At the DFT (LDA) level, CdMgSSe (space group Pmm2) shows an effective mass of electrons of 0.15 m_e.
According to DFT (LDA), MgAl2S2Se2 (space group R-3m) (-2.4% biaxial strain in the (0001) plane, other dimensions held) has an effective mass of electrons of 0.42 m_e.
At the DFT-PBE level, Ba₃ZrTi₂O₉ (barium zirconium titanium oxide) (space group Pmm2) shows an effective mass of electrons of 0.77 m_e.
At the DFT-PBE level, LaLuAl2O6 (space group R3) (-0.5% biaxial strain in the (0001) plane) (remark: doubtful) shows an effective mass of electrons of 5.41 m_e.
At the DFT-PBEsol level, In₂AlN₃ (indium aluminum nitride) (space group R3) shows an effective mass of electrons of 0.10 m_e.
At the DFT (r2SCAN) level, ZnCdGe₂O₆ (space group R3) shows an effective mass of electrons of 0.24 m_e.
At the DFT-PBE level, In₂CdSe₂Te₂ (space group C2) (-1.5% [100] uniaxial strain) shows an effective mass of electrons of 0.10 m_e.
At the rSCAN level, Pb₂ZrHfO₆ (lead zirconium hafnium oxide) (space group Pmm2) shows an effective mass of electrons of 0.33 m_e.
At the PW91 level, KTlI2 (space group P-3m1) shows an effective mass of electrons of 0.36 m_e.
According to DFT (r2SCAN), tin monoselenide (space group Cmcm) (-1.5% [100] uniaxial strain, lateral dimensions fixed) has an effective mass of electrons of 0.22 m_e.
According to DFT-PBEsol, PbAl₂S₄ (lead aluminum sulfide) (space group Cccm) (+1% (001) biaxial strain) has an effective mass of electrons of 0.52 m_e.
At the DFT-PBE level, ZrSiC₂ (space group P3m1) (remark: doubtful) shows an effective mass of electrons of 0.82 m_e.
According to DFT-PBE, TaNbO5 (space group Pmc21) (+1.5% uniaxial strain along [010], other dimensions held) (remark: doubtful) has an effective mass of electrons of 1.13 m_e.
According to DFT-PBE, In2GaAlS6 (space group R3) has an effective mass of electrons of 0.11 m_e.
According to DFT-PBE, ordered Sc₀.₅In₀.₅N (space group Pm) has an effective mass of electrons of 0.35 m_e.
According to DFT-PBEsol, Ba3Ti2SnO9 (space group Pmm2) (+3% uniaxial strain along [010]) has an effective mass of electrons of 0.79 m_e.
At the DFT-PBEsol level, wurtzite magnesia (space group P6₃mc) (at a pressure of 1.5 GPa) shows an effective mass of electrons of 0.35 m_e.
According to DFT-PBE, Ca2In2O5 (space group Ima2) has an effective mass of electrons of 0.33 m_e.
According to DFT (r2SCAN), Ba₂SrTi₃O₉ (barium strontium titanium oxide) (space group Cm) (+0.5% (001) biaxial strain) has an effective mass of electrons of 0.95 m_e.
According to optB88-vdW, lithium metaphosphate (space group R3m) has an effective mass of electrons of 0.62 m_e.
According to GLLB-SC, Cd₅PbS₂Se₄ (space group Cm) (-0.75% [010] uniaxial strain) has an effective mass of electrons of 0.22 m_e.
According to rev-vdW-DF2, Ba₂ZrSnO₆ (barium zirconium tin oxide) (space group Fm-3m) has an effective mass of electrons of 0.46 m_e.
According to DFT (LDA), ordered Ge₀.₆₂₅Si₀.₃₇₅ (space group R3m) (+1.5% [0001] uniaxial strain) has an effective mass of electrons of 0.16 m_e.
At the PBE+D3(BJ) level, ordered Ge₀.₇₅Si₀.₂₅O₂ (space group R-3) (-1.6% [1-100] uniaxial strain) shows an effective mass of electrons of 0.22 m_e.